{"formula": "the gas-phase dissociative ionization e⁻ + Sn(OtBu)3 → Sn(OtBu)2⁺ + OtBu + 2 e⁻", "xc": "PBE0-D3(BJ)//ωB97X-D3(BJ)", "remark": "not checked against measurements", "E_th (thermochemical, 0 K) [eV]": 9.67}
{"formula": "the gas-phase dissociative ionization e⁻ + ScCl3(C2H4) → ScCl2(C2H4) + Cl⁺ + 2 e⁻", "xc": "r2SCAN-D4//ωB97X-D3(BJ)", "remark": "not checked against measurements", "E_th (thermochemical, 0 K) [eV]": 17.44}
{"formula": "the gas-phase dissociative ionization e⁻ + C3H8 → iPr⁺ + H + 2 e⁻", "case": "parent molecule: propane", "xc": "CCSD(T)//ωB97X-D3(BJ)", "E_th (thermochemical, 0 K) [eV]": 11.57}
{"formula": "the gas-phase ion-pair formation e⁻ + MgCpH → MgH⁺ + Cp⁻ + e⁻", "xc": "PBE0-D3(BJ)//ωB97X-D3(BJ)", "remark": "not checked against measurements", "E_th (thermochemical, 0 K) [eV]": 8.87}
{"formula": "gas-phase dissociative ionization e⁻ + GeMe3(OSiMe3) → GeMe2(OSiMe3)⁺ + CH3 + 2 e⁻", "xc": "ωB97M-V//ωB97X-D3(BJ)", "remark": "not checked against measurements", "E_th (thermochemical, 0 K) [eV]": 9.60}
{"formula": "gas-phase ion-pair formation e⁻ + GeH3(OMe) → GeH3⁻ + OCH3⁺ (rearranged) + e⁻", "xc": "PBE0-D3(BJ)//ωB97X-D3(BJ)", "remark": "not checked against measurements", "E_th (thermochemical, 0 K) [eV]": 9.28}
{"formula": "the gas-phase dissociative ionization e⁻ + InF3 → InF2 + F⁺ + 2 e⁻", "xc": "ωB97M-V//ωB97X-D3(BJ)", "remark": "not checked against measurements", "E_th (thermochemical, 0 K) [eV]": 21.78}
{"formula": "electron-impact dissociative attachment of InCl2Br gas forming InCl2 and Br⁻", "xc": "CCSD(T)//ωB97X-D3(BJ)", "remark": "not checked against measurements", "E_th (thermochemical, 0 K) [eV]": -0.07}